formula & case & theory & remark & result \\
\hline
gas-phase reaction Hf(CH3)2Cp2 + B(OH)(OSiH3)2 → Hf(OB(OSiH3)2)(CH3)Cp2 + CH4 & second reactant: a molecular model of boron's hydroxyl; surface modeled: silica & ωB97M-V//ωB97X-D3(BJ) & not checked against measurements & activation enthalpy at 298 K (from separated reactants, singlet path) 21.3 kJ/mol \\
gas-phase reaction Nb(NEt2)5 → NbH(NEt2)4 + EtN=CHMe & - & ωB97M(2)//PBE0-D3(BJ) & not checked against measurements & activation enthalpy at 298 K (one step) 140.2 kJ/mol \\
gas-phase reaction Ag(NEtMe) → Ag(NHMe) + C2H4 & - & CCSD(T)//PBE0-D3(BJ) & not checked against measurements & activation enthalpy at 298 K (one step) 203.2 kJ/mol \\
gas-phase reaction S(NEtMe)2 → SH(NEtMe) + MeN=CHMe & - & ωB97M(2)//PBE0-D3(BJ) & not checked against measurements & activation enthalpy at 298 K (one step) 380.8 kJ/mol \\
the gas-phase oxidative addition Pt(CH3)2(CO)2 + SiH4 → PtH(SiH3)(CH3)2(CO)2 & - & CCSD(T)//ωB97X-D3(BJ) & the same calculation in ωB97M-V missed its lab check on activation energies; its basis overbinds saddles with such heavy atoms, so the barrier is probably too low & activation enthalpy at 298 K (from separated reactants, singlet path) 82.0 kJ/mol \\
the gas-phase ligand exchange Pt(MeCp)(CH3)3 + SiH3N(CH3)2 → Pt(N(CH3)2)(MeCp)(CH3)2 + SiH3CH3 & - & ωB97M-V//ωB97X-D3(BJ) & not checked against measurements & activation enthalpy at 298 K (from separated reactants, singlet path) 178.6 kJ/mol \\
the gas-phase reaction Rh(thd)(CO)2 + H2 → RhH(CO)2 + Hthd & thd: 2,2,6,6-tetramethyl-3,5-heptanedionato & ωB97M-V & not checked against measurements; the saddle lies below the separated products; oxidative addition wasn't searched & activation enthalpy at 298 K (one step, from separated reactants) 119.2 kJ/mol; Gibbs energy of activation at 298 K and 1 bar (one step, from separated reactants) 149 kJ/mol; Gibbs energy of activation at 500 K and 1 bar (one step, from separated reactants) 171 kJ/mol; Gibbs energy of activation at 700 K and 1 bar (one step, from separated reactants) 194 kJ/mol; activation entropy at 298 K and 1 bar (one step, from separated reactants) -100 J/(mol K) \\
gas-phase reaction Se(NHMe)2 → SeH(NHMe) + HN=CH2 & - & ωB97M(2)//PBE0-D3(BJ) & not checked against measurements & activation enthalpy at 298 K (one step) 214.3 kJ/mol \\
gas-phase oxidative addition Ir(EtCp) + HI → IrH(EtCp)I & - & ωB97M-V//ωB97X-D3(BJ) & this method missed its lab check on activation energies; strong spin-orbit coupling is left out & activation enthalpy at 298 K (from separated reactants, triplet path) -100.4 kJ/mol \\
the gas-phase reaction Rh(acac)(C2H4)2 + H2 → RhH(C2H4)2 + Hacac & acac: acetylacetonato & PBE0-D3(BJ) & not checked against measurements; the saddle lies below the separated products; oxidative addition wasn't searched & activation enthalpy at 298 K (one step, from separated reactants) 106.9 kJ/mol; activation entropy at 298 K and 1 bar (one step, from separated reactants) -93 J/(mol K) \\
gas-phase reaction MoOF4 + Si(NH2)(OSiH3)3 → MoO(NH2)F3 + SiF(OSiH3)3 & second reactant: a molecular model of an amino group on oxide; surface modeled: silicon oxynitride & r²SCAN-D4//ωB97X-D3(BJ) & not checked against measurements & activation enthalpy at 298 K (from separated reactants, singlet path) -12.0 kJ/mol \\
gas-phase reaction Al(Me-amd)(CH3)2 → Al(CH3NC(CH2)NCH3)(CH3) + CH4 & Me-amd: N,N'-dimethylacetamidinate & CCSD(T)//PBE0-D3(BJ) & the same calculation in ωB97M-V missed its lab check on main-group barriers & activation enthalpy at 298 K (one step) 254.7 kJ/mol \\